crystal & symmetry & theory & G-modulus [GPa] & Young's modulus [GPa] \\
\hline
monoclinic CaIn$_{2}$TeSe$_{6}$ & C2/m & r²SCAN+rVV10 & 22 & 55 \\
NaGaH3 & P21/c & r2SCAN meta-GGA & 12 & 29 \\